Simulation summary

[HSE06] CuAu-ordered GaAlAs2 (P-4m2), Bi on Ga's site, an ordered alloy: nearest-neighbour Bi–As distance, charge state +2 = 2.66 Å, off-center distance of the Bi dopant, charge state +2 = 0.01 Å, nearest-neighbour Bi–As distance, charge state +1 = 2.72 Å, off-center distance of the Bi dopant, charge state +1 = 0.02 Å, nearest-neighbour Bi–As distance, charge state 0 = 2.76 Å, off-center distance of the Bi dopant, charge state 0 = 0.09 Å